Computed values

Formula, Space group, Case, Functional, Remark, Result
RhSc6Bi8Sr16TlO48, P-1, -, r2SCANh, -, magnetic moment per atom 0.00 μ_B/atom
LiFe2Al, I4/mmm, -, DFT (r2SCAN), -, G-modulus 41 GPa; Young's modulus 108 GPa
SrCoGe2, Cmcm, -, DFT (r2SCAN), -, E_form -0.38 eV per atom
NiMgP2S6, P21, -, r2SCAN+rVV10, -, bulk modulus 35 GPa
Nb4Ta2Ca5RbO19, Pmc21, -, DFT (r2SCAN), -, magnetic moment per atom 0.00 μ_B/atom
RbAgHfTe3, Cmcm, -, r2SCAN+rVV10, -, bulk modulus 30 GPa
Sn2Zn7Na2As8, Pm, -, hybrid DFT (HSE06), -, calculated energy gap 0.34 eV
monoclinic MoGd2O6(42-1) surface, -, -, "HSE06, as a correction to r2SCAN", about 1.6 eV more on a face of like energy, electron affinity χ calculated with HSE06 3.59 eV; HSE06 depth of the valence band maximum below the vacuum level 7.05 eV
Ti4MnGeO12, Cmmm, -, r2SCAN+U, -, G-modulus 125 GPa; Young's modulus 318 GPa
Zr6Li3N2, P-3m1, spin polarization neglected, DFT (r2SCAN), -, atomic volume 19.4 Å^3/atom
Ni2Mg5CaO8, I4/mmm, -, "r2SCAN+U+rVV10, without spin-orbit coupling, at 300 K", -, electron DOS mass 3.08 m_e; hole DOS mass 4.26 m_e
VZr2YO8(102) surface, I-42m, -, DFT (r2SCAN), -, surface formation energy 1.42 J m⁻²